Calculated properties

- beta-silicon nitride, pair made of Al substituting for Si and a vacant N site, N site with 3 Si ligands, mean bond length 1.73 Å, net spin moment 0 μB when the charge is 0 and 1 μB when it is -1: DD-r2SCAN (remark: such barriers missed their lab check, and real ones can be far lower) Marcus-theory energy barrier to electron capture, initial charge 0 0.64 eV, Marcus barrier for valence-band hole capture by the -1 charge state 1.88 eV
- monoclinic IGZO (P2/m, no. 10), pair made of Mg substituting for Zn and a vacant In site, cation-ordered structure, In site coordinated by 6 O, average distance 2.19 Å, total magnetic moment 1 μB for q = -2 and 0 μB for q = -3: r2SCAN (remark: the same atoms are lower as another defect; the pair isn't bound at some charges; this method missed its lab check) triple acceptor level (-2/-3) above E$_{v}$ 0.66 eV, triple acceptor level (-2/-3) below E$_{c}$ 1.13 eV
- beta-gallium oxide, pair made of Ca substituting for Ga and a vacant Ga site, charge -1, spin 1/2, on the Ga site with 4 O at a mean 1.84 Å and the Ga site with 6 O at a mean 2.00 Å, about C1 symmetry, nucleus: O with 1 O at 1.30 Å, 1 Ga at 2.18 Å and 1 Ca at 2.37 Å, with the most spin: r2SCAN on HSE06 geometries spin density integrated over the atom's Voronoi cell 0.476 electrons
- Nb diffusion along the Σ11 (113)[1-10] symmetric tilt grain boundary in fcc Ir: r2SCAN (remark: this method missed its lab check) substitutional Nb energy relative to the most stable Nb site there 0.00 eV, E(Nb_Ir + V_Ir pair) − E(most stable Nb state there) 1.23 eV
- isolated V adatom on Pt(111): PBEsol (remark: the same calculation in r2SCAN+rVV10 missed its lab check on barriers; functionals disagree on its spin) lowest-barrier direction's hop activation energy 0.401 eV
- gallium arsenide, pair made of Te substituting for As and a vacant Ga site, charge -1, spin 1/2, about Cs symmetry, nucleus: As with 3 Ga at 2.42 to 2.45 Å, 3.68 Å from the atom with the most spin, mean of 2 alike: HSE06 (remark: sensitive to the k-mesh; the isotropic part lacks core polarization; in a test radical the isotropic part was over 25% off the all-electron value) isotropic hyperfine coupling to arsenic-75 98.2 MHz, axial component T of the As-75 hyperfine tensor (A∥ = a$_{iso}$ + 2T) 15.4 MHz
- zinc blende Al0.67Sc0.33N with Hf on 2.08% of the cation sites and C on 2.08% of the anion sites, stress-free, one quasi-random Al31Sc16HfCN47 cell: HSE06 on r2SCAN+rVV10 geometries (remark: not checked against measurements) E$_{VBM}$ − E$_{VBM}$(wurtzite), aligned at the anions 0.08 eV, E$_{CBM}$ − E$_{CBM}$(wurtzite), aligned at the anions -0.65 eV
- rhombohedral BaTiO3 (R3m), P on O's site: HSE06 (remark: the host's gap is unsure; not checked against measurements) transition level (+5/+3) above E$_{v}$ 2.64 eV, transition level (+5/+3) below E$_{c}$ 1.52 eV, transition level (+3/-1) above E$_{v}$ 2.86 eV, transition level (+3/-1) below E$_{c}$ 1.30 eV